| Formula | Symmetry | Method | Result |
|---|---|---|---|
| Y2UPuP4 | P2/m | r²SCAN | magnetic moment 0.00 μB/atom |
| TlMgPuCl6 | P-31c | r²SCAN+U | occupation n_3p per Cl atom 5.5; occupied Cl 3p band center relative to the valence band maximum -2.78 eV |
| YPt10Bi | Pmmm | r²SCAN | imaginary part of the dielectric constant due to interband transitions at 3 eV 15; imaginary part of the dielectric constant due to interband transitions at 5 eV 6.2 |
| La3Sb2As | Immm | HSE06 | calculated electronic band gap 0.00 eV |
| Pd8AlSn2 | Immm | r²SCAN | occupation n_4d per Pd atom 9.4; normalized first moment of the occupied Pd 4d projected density of states about E_F -2.90 eV; occupation n_3p per Al atom 1.9; normalized first moment of the occupied Al 3p projected density of states about E_F -3.84 eV; occupation n_5s per Sn atom 1.3; normalized first moment of the occupied Sn 5s projected density of states about E_F -8.10 eV |
| NiMnCl4 | P2/m | r²SCAN+U+rVV10 | magnetic moment 0.00 μB/atom |
| Ca2EuV2O8 | R-3m | r²SCAN | volume 13.0 Å³/atom |
| YZnGa5 | P4/mmm | r²SCAN | width of the hyperbolic frequency range 0.00 eV; average interband dielectric loss factor ε″ over the 800–2500 nm band 65 |
| Mg2CdBr6·12H2O | R-3 | r²SCAN+rVV10 | V_zz(Mg) 0.012 ×10²¹ V/m²; EFG asymmetry parameter η at the Mg site 0.00; absolute value of eQV_zz/h at the magnesium nucleus 0.060 MHz; highest pure quadrupole resonance frequency of magnesium 0.018 MHz; V_zz(Cd) -0.57 ×10²¹ V/m²; EFG asymmetry parameter η at the Cd site 0.00 |
| LaScPt2Ga | I-4m2 | r²SCAN | volume 21.0 Å³/atom |
| BaTi8O16 | P-1 | r²SCAN+U | 24 component of the elastic stiffness tensor in Voigt notation -30.5 GPa; 25 component of the elastic stiffness tensor in Voigt notation 0.2 GPa; 26 component of the elastic stiffness tensor in Voigt notation 1.5 GPa; 34 component of the elastic stiffness tensor in Voigt notation 0.6 GPa; 35 component of the elastic stiffness tensor in Voigt notation 0.8 GPa; 36 component of the elastic stiffness tensor in Voigt notation 0.0 GPa |
| Ca2VO3 | Immm | r²SCAN+U | largest on-site spin moment (sphere-integrated) 2.25 Bohr magnetons |
| Y3Ni4Ga4 | Immm | r²SCAN | NN Ni–Ga separation 2.35 Å; NN Y–Ga separation 3.03 Å; NN Y–Ni separation 3.06 Å |
| WRhPt2 | Pmmn | r²SCAN | Re(ε) at 633 nm 18; imaginary part of the dielectric constant at a wavelength of 633 nm 44 |
| Ca4N2Te | Cmcm | r²SCAN | 44 component of the elastic stiffness tensor in Voigt notation 42.2 GPa; 55 component of the elastic stiffness tensor in Voigt notation 37.1 GPa; 66 component of the elastic stiffness tensor in Voigt notation 26.7 GPa |
| YCu4Sn | F-43m | r²SCAN | ΔE_f -0.20 eV atom⁻¹ |